| Crystal | Space group | Case | Functional | Remark | Result |
|---|---|---|---|---|---|
| calcium carbide | I4/mmm | neutral vacancy on the Ca sublattice (V_Ca), periodic cell with 48 atoms | r2SCAN meta-GGA | - | calculated max. energy gap near E_F 1.734 eV; calculated HOMO-LUMO energy gap ΔE_HL 0.000 eV |
| BaAgAs | P63/mmc | neutral As vacancy, 24-atom cell, from the pure elements | LAK | doubtful: it includes the strain energy of another functional's geometry | energy of formation 3.11 eV |
| Mo2CuNiAl8 | P4/mmm | neutral Ni-on-Mo antisite (Ni_Mo) (next to 8 Al and 2 Cu), periodic cell with 24 atoms | r2SCAN meta-GGA | - | electronic density of states near the Fermi level (within about 0.4 eV) 0.321 states/eV per atom |
| BiPO4 | Cmcm | (001) surface, 10.8 Å film | r2SCAN meta-GGA | - | surface energy γ 0.41 J/m^2 |
| Al4P3Sb | Amm2 | neutral vacancy on the P sublattice (V_P) (site 1 of 2), periodic cell with 32 atoms | LAK | doubtful | M_tot per cell 0.905 Bohr magnetons |
| AgSe | F-43m | (110) surface, slab thickness = 8.3 Å | GGA-PBEsol | - | average distance from each atom to its closest neighbor 2.476 Å; film thickness (nucleus to nucleus) 6.636 Å; shortest nearest-neighbor distance 2.467 Å |
| In2Al2BAs5 | Cm | (010) surface, slab thickness = 6.0 Å | GGA-PBEsol | - | valence band maximum below the vacuum level 5.09 eV |
| Ge2Si | P3m1 | Ga substituting for Si (site 3 of 4), 1 in 12 | DFT-LDA | doubtful: it includes the strain energy of another functional's geometry | ΔE_sub 0.00 eV |